Calculated properties

Crystal, Symmetry, System, Theory, Remark, Result
BaCo₂F₆, P3̄1m, "uniaxially strained by +2.4% along [112̄0], zero transverse strain", r2SCAN, -, softest optical mode frequency at q = 0 (negative if unstable) 76.85 cm-1
NaCl-type calcium telluride, -, "biaxial ε∥ = -3.6%, (001) plane", PET-OMat-S (machine-learned potential), -, strain energy 28.00 meV atom⁻¹; mean in-plane stress σ∥ (positive = tensile) -4.135 GPa
CuPt₃, I4/mmm, -, PBEsol, -, electron-phonon resistivity at 300 K 21 micro-ohm cm
Zr2SiPTe2, P-4m2, -, HSE06+D3(BJ), -, B0 72 GPa
Al₃N₆Sc₂Y, P3m1, -, PBEsol, -, B0 217 GPa
Ba3P2O2Se6, P-3m1, "+1.5% biaxial strain in the (0001) plane, other dimensions held", PBEsol, -, strain energy 2.210 meV atom⁻¹; mean in-plane stress σ∥ (positive = tensile) 0.844 GPa
HfNb, Cmmm, -, r2SCAN, -, atomic volume 20 Å³ per atom
LiSb3O4Br2, Amm2, -, r2SCAN, -, static dielectric constant κ 42
Ir₂ZnZr, P4/mmm, "biaxial ε∥ = +1.5%, (110) plane", PET-OMat-S (machine-learned potential), without LO-TO splitting, highest Γ-point phonon frequency 206 cm-1
Ba2SnF8, C2/m, -, r2SCAN, -, mean bond length at the Ba site for 8-fold coordination 2.694 Å
CuW₃, Pm3̄n, -, r2SCAN, -, B0 283 GPa
CNTaV₃, Cm, -, r2SCAN, -, density ρ 8.709 g/cm³; nearest-neighbor distance averaged over all atoms 2.021 Å; cell parameter a 10.46 Å; lattice constant b 2.947 Å; cell parameter along the c axis 5.073 Å; β (conventional cell) 118.6 deg
K₆S₂Se, I4/mmm, -, PBEsol+D3, doubtful: it includes the strain energy of another functional's geometry, E_form -1.1 eV per atom
Sr2LaNbO6, I4/m, -, SevenNet-l3i5 (machine-learned potential), -, atomic volume 16 Å³ per atom
In5AlP4As2, P3m1, +1.6% biaxial strain in the (0001) plane, PBEsol, -, strain energy 5.486 meV atom⁻¹; mean in-plane stress σ∥ (positive = tensile) 2.116 GPa
SrHg2Mg2, I4/mmm, -, r2SCAN+rVV10, -, atomic volume 26 Å³ per atom
Al5PSb4, R3m, -, PET-OMat-S (machine-learned potential), -, B0 53 GPa
AlPtS₂, R3̄m, -, optB88-vdW, -, N(E) within ~0.2 eV of EF 0.477 states/eV per atom; mean Fermi speed 4.110 10⁵ m/s
Au₃La₄Zn, P4/mmm, under an applied pressure of 8 GPa, WC, -, N(E) within ~0.2 eV of EF 0.840 states/eV per atom
Fe₅Ga, C2/m, under uniaxial strain of +2.4% in the [010] direction, optB88-vdW, -, N(E) within ~0.2 eV of EF 0.594 states/eV per atom; DOS spin polarization near EF 3.37 %; highest spin magnetic moment among all atomic sites 2.305 μB
RhPb2, Fm-3m, -, PBEsol, -, softest optical mode frequency at q = 0 (negative if unstable) 101.9 cm-1
Pb₂PtS₆, C2/m, -, rVV10, -, G_Hill 18.38 GPa; Young's modulus (Voigt–Reuss–Hill average) 48.64 GPa; VRH Poisson's ratio 0.323
MgGa2Te4, R-3m, -, HSE06+D3(BJ), -, computed bandgap 0.8 eV
GaIn₃P₃Sb, Cm, -, HSE06, -, computed minimum direct energy gap 0.317 eV; direction-averaged hole mass mh (harmonic mean) 0.131 m₀